formula  system  method  remark  E$_{seg}$ relative to a substitutional site in bulk RhAl (negative if bound) [eV]
Mo substituting for Al at the Σ5 (310)[001] symmetric tilt grain boundary in RhAl with the CsCl structure  replacing aluminum 1.9 Å from the grain-boundary plane, one solute atom for every 0.84 nm²  r2SCAN  not checked against measurements  -0.84